body-centered orthorhombic BeH2; r²SCAN0; computed band-gap energy: 7.79 eV